First-principles data

tetragonal ordered GaAs0.8Sb0.2 [#82], Pb at the Ga position (Pb_Ga) (next to 4 As), 1/20 substitution by DFT (r2SCAN) (remark: doubtful) → substitution energy 1.65 eV
monoclinic GeSi5 [#6], As at the Ge position (As_Ge), 1/8 substitution by hybrid DFT (HSE06) (remark: doubtful) → substitution energy 0.62 eV
tetragonal SrAg6As2 [#123], Zn at the Ag position (Zn_Ag) (site 1 of 3), 1/24 substitution by WC (remark: doubtful: it includes the strain energy of another functional's geometry) → substitution energy -0.19 eV
Cd2Zn4S3Te3 [P3m1], Hg substituting for Cd (next to 3 S and 1 Te), 1 in 8 by MACE-MPA-0+D3(BJ) (machine-learned potential) → substitution energy 0.85 eV